Zr3C2 [C2/m, no. 12]
functional: PBEsol, Reuss's bound at 300 K
PBEsol Reuss bulk modulus K_R at 300 K: 161.4 GPa

Nb9S [Amm2, no. 38]
functional: r²SCAN
formation energy from the elements: -0.21 eV per atom

LiAlBr4 (lithium tetrabromoaluminate) [I-4, no. 82], gap: HSE06
functional: the Bethe-Salpeter equation (on r²SCAN's bands)
S_1 exciton binding energy (BSE): 1.491 eV
splitting between the lowest singlet and the lowest bright exciton: 0.000 meV
total oscillator strength of the lowest bright exciton: 0.16 per nm³
oscillator strength of the first bright exciton along its strongest polarization direction: 0.2 per nm³
energy of the lowest singlet exciton relative to the lowest triplet: 352.6 meV

Sr2NF (strontium nitride fluoride) [I4_1/amd, no. 141]
functional: r²SCAN
ε_s: 19.6